Calculated properties

[r²SCAN] Ga5P2As2Sb in #160, +0.5% biaxial strain in the (10-10) plane: lowest optical phonon at the zone centre (negative if imaginary) = 41.52 cm⁻¹
[r²SCAN] Ba2CdH6 in #225: lowest optical phonon at the zone centre (negative if imaginary) = 92.23 cm⁻¹, mean electronic relative permittivity = 5.014, long-wavelength refractive index (mean over directions) = 2.239, birefringence (extraordinary less ordinary index) = 0.000
[LDA] 1T-hafnium(IV) telluride in #164, at 1.5 GPa: lowest optical phonon at the zone centre (negative if imaginary) = 108.4 cm⁻¹
[SevenNet-l3i5 (machine-learned potential)] Cu3O in #162, at 12 GPa (remark: doubtful: it relaxed to a cell whose proportions differ from the given one's by over 8%): lowest optical phonon at the zone centre (negative if imaginary) = 111.4 cm⁻¹